Formula; Symmetry; Case; Theory; Remark; Electron effective mass [mₑ]
CsMg₄SbAs₂; P4/mmm, tetragonal; -1% biaxial strain in the (100) plane; PBEsol; doubtful; 0.19